* 4H-silicon carbide [#186], Ni at the Si position, at the h site of Si, total magnetic moment 3 μ_B for q = -1 and 2 μ_B for q = -2: r²SCAN (remark: such energies were too low in their lab check) vertical emission energy if radiative (electron capture at charge -1) 0.22 eV, vertical photoionization energy (electron release from charge -2) 0.73 eV, vertical emission energy if radiative (hole capture at charge -2) 1.88 eV, vertical photoionization energy (hole release from charge -1) 2.39 eV
* β-silicon nitride [#176], Hf at the Si position, total spin moment of 0 μB in the 0 charge state and 1 μB in the -1 charge state: DD-r²SCAN (remark: such values missed their lab check) vertical emission energy if radiative (electron capture at charge 0) 0.73 eV, vertical photoionization energy (electron release from charge -1) 2.85 eV, vertical emission energy if radiative (hole capture at charge -1) 4.11 eV, vertical photoionization energy (hole release from charge 0) 6.22 eV
* diamond cubic silicon, Ca interstitial defect, total spin moment of 0 μB in the +2 charge state and 1 μB in the +1 charge state: HISS (remark: such values missed their lab check) vertical emission energy if radiative (electron capture at charge +2) 0.24 eV, vertical photoionization energy (electron release from charge +1) 0.28 eV, vertical emission energy if radiative (hole capture at charge +1) 1.13 eV, vertical photoionization energy (hole release from charge +2) 1.18 eV
* monoclinic HfO2 [P21/c], interstitial Ir, net spin 2 μB at charge +5 and 1 μB at charge +4: r²SCAN (remark: an unsure charge correction; one charge would lose its carrier to a band; such energies were too low in their lab check) vertical emission energy if radiative (electron capture at charge +5) 4.22 eV
* monoclinic gallium oxide, C interstitial defect, M_tot = 0 μ_B at q = 0, M_tot = 1 μ_B at q = -1, metastable state at q = 0: DD-r²SCAN (remark: a lower electronic state was found; the host also self-traps holes; such values missed their lab check) vertical emission energy if radiative (hole capture at charge -1) 2.47 eV
* wurtzite gallium nitride [#186], complex of a H interstitial defect and Li at the Ga position, total spin moment of 1 μB in the 0 charge state and 0 μB in the -1 charge state: HISS (remark: such values missed their lab check) vertical emission energy if radiative (electron capture at charge 0) 2.26 eV, vertical photoionization energy (electron release from charge -1) 3.86 eV, vertical emission energy if radiative (hole capture at charge -1) 0.20 eV, vertical photoionization energy (hole release from charge 0) 1.80 eV